Calculations on Ti5In6 (Immm) with DFT-r2SCAN yield a Ti-3d N(E_F) per eV per Ti atom of 0.85, an In-5s N(E_F) per eV per In atom of 0.012 and an In-5p N(E_F) per eV per In atom of 0.14.